Simulation summary

* ReAl6 (space group Cmcm, no. 63): r²SCAN electrons per atom (filled shells, Re 5d) 6.6, band centre from the Fermi level (filled shells, Re 5d) -2.69 eV, electrons per atom (filled shells, Al 3p) 2.1, band centre from the Fermi level (filled shells, Al 3p) -4.19 eV
* lead bromide iodide (space group Pnma, no. 62): r2SCAN+rVV10 band centre from the valence band top (filled shells, Br 4p) -2.02 eV
* AgAl5Te8 (space group P-42m, no. 111): r2SCAN+rVV10 calculated least direct gap 1.34 eV, calculated band gap with spin-orbit coupling 1.26 eV
* K3Mo2O7Br (space group P6_3/mmc, no. 194): r²SCAN mean Bader charge (K) 0.88 e, mean Bader charge (Mo) 2.69 e, mean Bader charge (O) -1.03 e, mean Bader charge (Br) -0.81 e
* Ag4ZnCl6 (space group Cc, no. 9): r2SCAN+rVV10 energy of formation -0.84 eV per atom
* CsZn2UCl8 (space group R-3, no. 148): r2SCAN+U nearest neighbours (Zn–Cl) 2.18 Å, nearest neighbours (U–Cl) 2.78 Å, nearest neighbours (Cs–Cl) 3.77 Å
* Sc5HfPd4 (space group P4/mmm, no. 123): r²SCAN plasma frequency 4.56 eV, rms Fermi velocity 4.68 ×10⁵ m/s, resistivity times mean free path 11.9 ×10⁻¹⁶ Ω m², lowest plasma frequency 2.60 eV, highest plasma frequency 5.27 eV, resistivity times mean free path along best axis 9.31 ×10⁻¹⁶ Ω m²
* La2Ir4GaGe3 (space group P-4m2): r²SCAN volume 18.7 Å³ per atom
* HgNp2I6 (space group P-31m, no. 162): HSE06 calculated band gap 2.46 eV
* Ra2AcRuO6 (space group R-3): r²SCAN volume 16.8 Å³ per atom
* Rb7RhO6 (space group Ibam, no. 72): r²SCAN nearest neighbours (Rh–O) 1.89 Å, nearest neighbours (Rb–O) 2.71 Å
* DyHo2YN4 (space group P2/m, no. 10): HSE06 (remark: 4f levels left out) calculated band gap 0.93 eV
* SrTl2Po2 (space group R-3m, no. 166): r2SCAN+rVV10 mean electron mass 0.32 electron masses
* Na5SnP3 (space group P21/c): r²SCAN shear modulus 18.0 GPa, Young's modulus 45.5 GPa, Poisson ratio 0.27, density 2.66 g/cm³, hydrostatic bulk modulus 32.0 GPa, universal anisotropy index 0.13
* SrCrF4 (space group I4/mcm, no. 140): r2SCAN+U effective density of valence states at 300 K 1.7e+21 per cm³, distance to the next valence band of its spin 0.00 eV
* Sr2Cu2ZnO2S2 (space group I4/mmm, no. 139): r²SCAN elastic constant (C11) 180 GPa, elastic constant (C12) 78.9 GPa, elastic constant (C13) 51.0 GPa, elastic constant (C33) 109 GPa, elastic constant (C44) 44.9 GPa, elastic constant (C66) 58.1 GPa
* Ag4AuZn4 (space group I4/mmm, no. 139): r²SCAN states at Fermi level with spin-orbit coupling 0.26 per eV per atom
* Sr2Au3Sn6 (space group P-62m, no. 189): r²SCAN electrons per atom (filled shells, Au 5d) 9.6, band centre from the Fermi level (filled shells, Au 5d) -5.43 eV, electrons per atom (filled shells, Sn 5s) 1.6, band centre from the Fermi level (filled shells, Sn 5s) -7.43 eV, electrons per atom (filled shells, Sn 5p) 2.8, band centre from the Fermi level (filled shells, Sn 5p) -3.34 eV
* SrRhBi2 (space group Immm): r2SCAN+rVV10 energy of formation -0.58 eV per atom
* ScMg2Au2 (space group Pmmn, no. 59): r²SCAN states at the Fermi level 0.76 per eV per atom
* KC3O5N4H (space group P-1): r²SCAN quadrupole coupling size (H) 0.193 MHz, highest NQR line (H) 0.148 MHz
* TlNi(CO3)2 (space group R-3, no. 148): r2SCAN+U shifted to the HSE06 gap calculated onset above band gap 0.23 eV, onset of direct absorption at 10 per μm 1.17 eV, direct absorption at 589 nm 0.00 per μm, efficiency of an ideal solar cell 0.5 μm thick by direct absorption 15.4 %
* Ca4PdAu (space group C2/c, no. 15): r²SCAN field gradient Vzz (Pd) -6.94 ×10²¹ V/m², field gradient's asymmetry (Pd) 0.66, quadrupole coupling size (Pd) 111 MHz, highest NQR line (Pd) 31.0 MHz
* C28H32Br2CuN8O2 (space group P-1): r2SCAN+rVV10 shifted to the HSE06 gap refractive index at long wavelengths 1.69, electronic permittivity 2.87, refractive index at 589 nm 1.72, birefringence at long wavelengths 0.074, birefringence at 589 nm 0.081, Abbe number 40